| Compound | Case | Theory | Remark | Result |
|---|---|---|---|---|
| amorphous InGaZnO4 of low density (5.24 g/cm³) | Zn atom (neighbours O at 1.84, 1.90 and 1.97 Å; nearest metal Ga at 3.14 Å; 2.07 Å from the defect) at an O vacancy (charge +1; the missing O was bonded to 2 Ga and 1 Zn; nearest metals Ga at 1.8 Å, Zn at 2.1 Å, Ga at 2.7 Å, Zn at 3.1 Å and Zn at 3.6 Å) | LAK on r2SCAN geometries | a learned potential made the glass; this form is never the stable one in HSE06 | net s spin on the atom (in its PAW sphere) 0.000 electrons; net p spin on the atom (in its PAW sphere) 0.010 electrons; net d spin on the atom (in its PAW sphere) 0.015 electrons |
| am-SiO2 with a surface OH concentration of 4.1 per nm² | Zr atom (in a molecule with no bond to the surface; bonded to 3 N and 5 C) of intact adsorbed ZrCp(NMe2)3, areal coverage of 0.69 per square nanometer | r2SCAN ΔSCF on r2SCAN+rVV10 geometries | its lab check passed, but had no case like this; one small patch, and a learned potential made the glass; the surface is metastable, as it has a lower form; its calibration, in a metal, may not carry over; at best metastable, as a reacted form is lower; less sure for a transition metal in a compound | core-level Zr 3d5/2 binding energy (from the vacuum level of the adsorbate-free surface, calibrated to one measured line) 186.33 eV |